DFT results

Compound, Symmetry, Theory, Result
TbRu2Ge2, No. 139, r2SCAN meta-GGA, density 9.52 g cm⁻³; decomposition energy (negative if stable) -88 meV per atom; electronic DOS g(EF) 0.44 per eV per atom
langbeinite-type Cs2Mg2W3O12, -, r2SCAN meta-GGA, density 5.41 g cm⁻³; decomposition energy (negative if stable) -2 meV per atom; crystal binding energy relative to isolated atoms 5.86 eV atom⁻¹
BaCeAs2, No. 166, r²SCAN+rVV10, density 5.78 g cm⁻³; decomposition energy (negative if stable) 26 meV per atom; crystal binding energy relative to isolated atoms 4.66 eV atom⁻¹
KTl3O2F4, Pmc21, DFT (PBE), density 7.04 g cm⁻³; decomposition energy (negative if stable) 41 meV per atom; crystal binding energy relative to isolated atoms 3.36 eV atom⁻¹